We ran r2SCAN meta-GGA on W3Pd3SiGe2 (P-6) (remark: doubtful: it includes the strain energy of another functional's geometry) and found that its mixing enthalpy with respect to P-62m WPdGe and P-62m WPdSi is -17.90 meV per atom.